With HSE, we obtain for Y on La's site next to Y on La's site in hexagonal La2O3 (P-3m1) (charge +1, spin 1/2, about Cs symmetry, nucleus: La with 7 O at 2.36 to 2.69 Å, 2.64 Å from the atom with the most spin) (remark: the isotropic part lacks core polarization) a principal ¹³⁹La hyperfine value (smallest in size) of -13.5 MHz, a principal ¹³⁹La hyperfine value (middle in size) of -14.2 MHz and a principal ¹³⁹La hyperfine value (largest in size) of -17.3 MHz.